Task: estimate the PBEsol result for Cu7Ge in Immm.
Answer: atomic volume 11.7 Å^3/atom

Task: estimate the LDA result for the point defect V_{Te}^0 in Ge6SSe4Te in P3m1 (relative to the pure elements, supercell of 48 atoms) (remark: doubtful: it includes the strain energy of another functional's geometry).
Answer: E_form 2.81 eV

Task: estimate the HSE06 result for Zn10STe9 in Cm.
Answer: calculated widest DOS gap near the Fermi level E_F 1.723 eV and calculated gap between the highest occupied and lowest unoccupied levels 1.723 eV

Q: What does DD-PBE0 give for AlGaS2F2 in Pm?
A: The calculated energy gap is 6.07 eV.

Task: estimate the PBEsol result for the Ti2MoFe (110) surface in P4/mmm (4.3 Å thick film).
Answer: surface energy 2.50 J/m²

Task: estimate the HISS result for the (11-20) face of SrTiF6 (strontium hexafluorotitanate) in R-3m (10.7 Å thick film).
Answer: calculated energy gap 7.50 eV

Task: estimate the rMS-RPBEl result for rock-salt InAs in Fm-3m (remark: doubtful).
Answer: D(E) averaged from about 0.4 eV below to about 0.4 eV above E_F 0.551 states/eV per atom

Task: estimate the PBEsol result for W4Ni9 in R-3m.
Answer: D(E) averaged from about 0.4 eV below to about 0.4 eV above E_F 1.159 states/eV per atom, Voigt–Reuss–Hill shear modulus 109.2 GPa, isotropic Young's modulus in the Voigt–Reuss–Hill (VRH) scheme 290.1 GPa, c11 441.5 GPa, c12 220.7 GPa and c13 174.5 GPa

Q: What does r²SCAN give for CdHgZn3Te5 in R3m?
A: The lattice constant a is 4.441 Å and the cell length c is 54.82 Å.

Q: What does PBEsol give for a neutral Mg-on-Na antisite in KNaMg2Bi2 in P4mm (24-atom cell) (remark: doubtful)?
A: The total spin moment per cell is 0.089 Bohr magnetons and the highest spin moment of any atom is 0.027 Bohr magnetons.

Q: What does r2SCAN+D3(BJ)-ATM give for the CaSnTeO6 (11-20) surface in P312 (5.3 Å thick film)?
A: The calculated energy gap is 2.25 eV.

Q: What does HISS give for La2Pt4GeSi3 in P-4m2?
A: The D(E) averaged from about 0.4 eV below to about 0.4 eV above E_F is 0.381 states/eV per atom.

Task: estimate the HSE06 result for the CsCuF3 (100) surface in P4/mbm (12.9 Å thick film) (remark: doubtful: this k-mesh is coarse for a metal).
Answer: ionization potential 7.91 eV

Q: What does r²SCAN give for TaNi4P2 in P4_2/mnm?
A: The lattice constant a is 6.786 Å, the cell length c is 3.498 Å, the density is 9.848 g/cm3, the average nearest-neighbor distance is 2.250 Å and the minimum interatomic distance is 2.179 Å.

Task: estimate the rev-vdW-DF2 result for a 2D sheet of HfTaNb2S8 in C2/m (2-layer stack).
Answer: D(E) averaged from about 0.2 eV below to about 0.2 eV above E_F 0.378 states/eV per atom

Q: What does MS0 give for Ti5Co in P6_3/mmc?
A: The D(E) averaged from about 0.4 eV below to about 0.4 eV above E_F is 1.161 states/eV per atom.

Task: estimate the r²SCAN result for a neutral Pb interstitial in Pb7S3Se4 in Cm (42-atom cell).
Answer: max. displacement of host atoms 1.452 Å

Task: estimate the PBEsol result for Sc3VRu4 in R-3m.
Answer: D(E) averaged from about 0.4 eV below to about 0.4 eV above E_F 0.643 states/eV per atom

Q: What does r²SCAN give for TiCuAu8 in C2/m?
A: The atomic volume is 16.8 Å^3/atom.

Task: estimate the optB86b-vdW result for the point defect Cl_{N} (next to 3 Mo and 3 Ru) in Mo2CrRuN4 in P-3m1 (1-in-16 replacement) (remark: doubtful).
Answer: D(E) averaged from about 0.4 eV below to about 0.4 eV above E_F 0.689 states/eV per atom, spin polarisation in the vicinity of the Fermi level 4.55 %, total spin moment per cell 0.780 Bohr magnetons and highest spin moment of any atom 1.779 Bohr magnetons

Task: estimate the r²SCAN result for Al2WO6 in P-31m.
Answer: m_e* 1.73 m₀

Q: What does rVV10 give for the point defect Si_{N} (site 2 of 4) in AlB2N2P in P3m1 (with 25% silicon)?
A: The D(E) averaged from about 0.4 eV below to about 0.4 eV above E_F is 0.122 states/eV per atom.

Q: What does LDA give for Sn4S3Se3Te2 in Pm?
A: The D(E) averaged from about 0.4 eV below to about 0.4 eV above E_F is 0.242 states/eV per atom.

Task: estimate the r2SCAN+rVV10 result for the point defect V_{Y}^0 in Y2Ni4ZnAs3 in P-4m2 (relative to the pure elements, supercell of 30 atoms).
Answer: E_form 4.49 eV

Task: estimate the HSE06 result for the point defect Sn_{Si} (site 1 of 3) in Ta5Si3 (pentatantalum trisilicide) in Fmmm (1-in-12 replacement).
Answer: substitution energy 1.68 eV

Q: What does r2SCAN+D3(BJ) give for a 2D sheet of HfSe5 in Cmcm (1 monolayer)?
A: The calculated energy gap is 0.00 eV.

Q: What does LDA give for the Mg3NiIn3Ge2 (10-10) surface in P-62m (12.5 Å thick film)?
A: The D(E) averaged from about 0.2 eV below to about 0.2 eV above E_F is 0.343 states/eV per atom.

Task: estimate the r²SCAN result for the Al5P4As (010) surface in Cm (5.8 Å thick film).
Answer: electron affinity 5.04 eV

Q: What does HSE06 give for RhTeBr in P3m1?
A: The calculated widest DOS gap near the Fermi level E_F is 1.452 eV and the calculated gap between the highest occupied and lowest unoccupied levels is 1.452 eV.

Q: What does r2SCAN+rVV10 give for ZrTiTeSe2S in P2/m (remark: doubtful: it includes the strain energy of another functional's geometry)?
A: The enthalpy of formation is -1.36 eV/atom.

Q: What does optB88-vdW give for the Sr2ZnPAs (100) surface in Cmc2_1 (4.2 Å thick film) (remark: doubtful: it includes the strain energy of another functional's geometry)?
A: The surface energy is 0.91 J/m².

Q: What does HSE06 give for the (100) surface of TiRhPtAu in I-4m2 (7.9 Å film) (remark: doubtful: it includes the strain energy of another functional's geometry)?
A: The surface energy is 2.12 J/m².